K2Cu3US5 (space group Cmcm); DFT (r2SCAN); K-projected mean phonon frequency: 111 cm⁻¹; Cu-projected mean phonon frequency: 115 cm⁻¹; U-projected mean phonon frequency: 109 cm⁻¹; S-projected mean phonon frequency: 231 cm⁻¹